Task: estimate the HSE06 result for a (11-20)-oriented Cd2 Pb1 S1 Te2 surface (P3m1) (film thickness 11.7 Å).
Answer: calculated energy band gap 2.2 eV